{"compound": "bare copper(111)", "system": "full inhibitor layer of p-toluidine (bound by toluidine → C7H8N* + ½ H2), inhibitor coverage 4.0 nm⁻² (molecules), 1.48 nm² cell", "method": "r²SCAN+rVV10", "mean length of the N-Cu bonds to the surface [Å]": 2.02, "mean Bader charge of a molecule's largest adsorbed fragment [e]": -0.50, "change in the cell's dipole moment from the uninhibited surface (positive if its positive end points outward) [e Å]": 1.31}